{"formula": "SrIn2SbAs", "sg": "P-3m1", "xc": "HSE06+D3", "volume [Å³/atom]": 29.5}
{"formula": "LaCeCuO4", "sg": "P3m1", "xc": "r2SCAN+U", "volume [Å³/atom]": 16.2}
{"formula": "Ca2WRe2O12", "sg": "C2/c", "xc": "r2SCAN meta-GGA", "volume [Å³/atom]": 14.3}
{"formula": "NaN5", "sg": "C2/c", "xc": "r2SCAN+rVV10", "volume [Å³/atom]": 14.7}
{"formula": "Cs2P4O11", "sg": "Fmm2", "xc": "HSEsol", "volume [Å³/atom]": 22.9}
{"formula": "Hf2Pt2InSb", "sg": "P-4m2", "xc": "GGA-PBEsol", "volume [Å³/atom]": 21.0}
{"formula": "Mn2CoNi4Cu", "sg": "I4/mmm", "xc": "r2SCAN meta-GGA", "volume [Å³/atom]": 11.4}
{"formula": "Mg6TaO8", "sg": "Cmme", "xc": "r2SCAN meta-GGA", "volume [Å³/atom]": 10.2}